Computed values

Within r²SCAN ΔSCF on r²SCAN+rVV10 geometries, a surface Hf atom (bonded to 6 O, and to O of the adsorbate; 1.1 Å below the adsorbate-free surface's top heavy atom) beside reacted SOCl2 (split into ClOS (on Hf and O) and Cl (on Hf)) on bare monoclinic HfO2(-111) (coverage 0.76 per nm²) (remark: its lab check passed, but had no case like this; its calibration, in a metal, may not carry over; other products may be lower; less sure for a transition metal in a compound) is found to have a core-level Hf 4f7/2 binding energy (from the vacuum level of the adsorbate-free surface, calibrated to one measured line) of 21.80 eV.